* orthorhombic KCN (Amm2, No. 38): r2SCAN mass density 1.84 g/cc, cohesion energy 4.76 eV/atom [experiment: KCN (Fm-3m): density = 1.56 g/cm³ (given as specific gravity)]
* orthorhombic Na2BaSn (Pmmn, No. 59): PBE formation energy -0.3 eV/atom
* tetragonal Ti5Ga3 (I4/mcm, No. 140), double counting: fixed, kelvin: 600: PBEsol+DMFT at 600 K with a fixed double counting, paramagnetic paramagnetic DMFT band gap 0.0 eV, DFT+DMFT mass enhancement factor 1.3, DMFT Sommerfeld coefficient C_el/T per formula unit 36.7 mJ/(mol K²), maximum persistent local magnetic moment along one axis in the paramagnetic state (DMFT) 0.4 μB, maximum DMFT instantaneous local moment √⟨m_z²⟩ 1.67 μB
* tetragonal LiCuMnF6 (P42nm, No. 102): r2SCAN largest atomic magnetic moment 3.23 μB, μ_0M 0.00 T, energy of the lowest non-ferromagnetic order relative to the ferromagnetic state -6 meV per magnetic atom